Simulation summary

rock-salt ScP (Fm$\bar{3}$m, No. 225), point defect V$_{\mathrm{Sc}}^{×}$, 32-atom cell by r²SCAN -> average outward breathing displacement of the defect's nearest neighbours 0.023 Å, maximum atomic displacement in the host lattice 0.031 Å
monoclinic Rh$_{5}$VTi$_{6}$ (C2/m, No. 12), point defect Au$_{\mathrm{Rh}}$ (next to 4 Rh, 8 Ti and 2 V), 1 in 15 by r²SCAN -> substitution energy E$_{sub}$ 1.49 eV